First-principles data

We ran DFT-PBEsol on Mg-doped rutile TiO2 with 1 Mg replacing Ti and 1 O vacancy per 8 formula units (lowest-energy arrangement considered, -2% biaxial epitaxial strain, (001) film, space group Cm, No. 8, ideal rutile axes ordered a ≤ b) (remark: the same calculation in PBEsol on the r2SCAN+rVV10 structure missed its lab check) and found that its clamped-ion permittivity ε_∞,a is 6.18, its optical dielectric constant along the b axis is 6.18 and its optical-frequency dielectric constant for E ∥ c is 6.85.
When anatase-type TiO2 containing 1 oxygen vacancy and 1 Ti-site Ca for every 12 formula units (energetically most favorable arrangement found, no external stress, Cm space group, axes of the anatase parent cell with a ≤ b) is calculated with DFT (LDA) (remark: the same calculation in PBEsol on the r2SCAN+rVV10 structure missed its lab check), the clamped-ion permittivity ε_∞,a is 5.94, the optical dielectric constant along the b axis is 6.23 and the optical-frequency dielectric constant for E ∥ c is 5.81.